formula, symmetry, system, functional, conduction-band effective mass [m_e]
Hf2SnS4Se2, "P3m1, #156", at 1 gigapascals, OFR2, 0.48
SrCaPb, Pnma, -, r2SCAN, 0.26